PBEsol gives Sr2AuP in Fm-3m a volume of 25.4 Å³/atom. PBEsol predicts that Ba2AlSi in Amm2 has an energy of formation of -0.33 eV/atom. PBEsol predicts that VCo in Pm-3m has a volume of 11.7 Å³/atom. LDA (VWN) predicts that boron monoselenide in Fmm2 has a calculated band gap of 1.69 eV. PBEsol gives TiRu2NiAl2 in Cmmm (keeping the TiRu2RhAl2 lattice) a lowest optical phonon at the zone centre (negative if imaginary) of 146.9 cm⁻¹. LDA gives hcp Ir in P63/mmc a bulk modulus of 402 GPa. Measurements on Ir (fcc, Fm-3m) find a bulk modulus of 370 GPa. SevenNet-0 (machine-learned potential) predicts that In3PAsSb in Cm has a shear modulus (Hill average) of 13.97 GPa, a Young's modulus (Hill average) of 37.57 GPa, a Poisson's ratio (Hill average) of 0.344, a Vickers hardness (empirical estimate) of 2.110 GPa, a longitudinal speed of sound in a polycrystal of 3.380 km/s and a transverse speed of sound in a polycrystal of 1.647 km/s. HSE06 gives Zr4InGa in C2/m an energy of formation of -0.36 eV/atom. TASK gives Ti2Pt2GeSi in R3m a mean electron mass of 0.58 m_e. LDA predicts that body-centered cubic potassium has a density of states within about 0.2 eV of the Fermi level of 0.770 states/eV per atom, a mean Fermi velocity of 8.167 10⁵ m/s, a Drude plasma energy (mean over directions) of 4.105 eV and a resistivity times mean free path, ρλ (mean over directions) of 22.92 10⁻¹⁶ Ω m². Experimentally, it has a plasma energy of 3.94 eV (from optical plasma edge, core polarisation neglected). M11 gives aluminum thiophosphate in I-4 (-2% (001) biaxial strain) a calculated band gap of 8.27 eV. r2SCAN predicts that YCo4Ga in F-43m has a lowest optical phonon at the zone centre (negative if imaginary) of 104.9 cm⁻¹. r2SCAN predicts that ZnIn2SnO6 in R3 ([0001] axis strained uniaxially by -2.4%) has a lattice constant a of 5.429 Å, a lattice constant c of 13.98 Å, a density of 7.113 g/cm³, a mean distance to the nearest neighbour of 2.049 Å, a shortest distance from Zn to its first shell of neighbours of 2.030 Å and a longest distance from Zn to its first shell of neighbours of 2.030 Å. r2SCAN gives CsAg2RhF6 in R-3 ([11-20] axis strained uniaxially by -0.8%) a static permittivity of 6.4. r2SCAN gives CsKClI in R3m a mean electronic relative permittivity of 2.545, a long-wavelength refractive index (mean over directions) of 1.595 and a birefringence (extraordinary less ordinary index) of 0.002. PBEsol gives In5P4As in I-4m2 a transverse speed of sound in a polycrystal of 2.506 km/s and an elastic Debye temperature of 281.1 K. r2SCAN predicts that CsAgH2I4 in I422 has a lowest optical phonon at the zone centre (negative if imaginary) of -67.72 cm⁻¹, a mean electronic relative permittivity of 4.348 and a long-wavelength refractive index (mean over directions) of 2.085. PBEsol gives InGaAl2P4 in Cm (-4.5% biaxial (001) strain at constant perpendicular cell length) a static permittivity of 11.2. PET-OMat-S (machine-learned potential) gives Hg5Se4Te in R3m a shear modulus (Hill average) of 14.12 GPa, a Young's modulus (Hill average) of 37.76 GPa, an elastic constant C11 of 62.39 GPa, an elastic constant C12 of 28.54 GPa, an elastic constant C13 of 24.75 GPa and an elastic constant C33 of 67.17 GPa. GAM gives La3BiSe3 in C2/m an energy of formation of -1.35 eV/atom. r²SCAN+D3(BJ) predicts that gray selenium (under 6 GPa) has a lowest optical phonon at the zone centre (negative if imaginary) of 147.3 cm⁻¹. r2SCAN gives Cs2Rb2I3Br in Cm a mean distance from Br to its 6 nearest neighbours of 3.648 Å and a mean distance from I to its 6 nearest neighbours of 3.778 Å. PBEsol predicts that In2BiSb in P-4m2 has a bulk modulus of 39 GPa. PBEsol predicts that ZrAu2Zn in P4/mmm has a resistivity times mean free path, ρλ (in the basal plane) of 7.131 10⁻¹⁶ Ω m², a resistivity times mean free path, ρλ (along c) of 15.02 10⁻¹⁶ Ω m² and a Poisson's ratio (Hill average) of 0.377.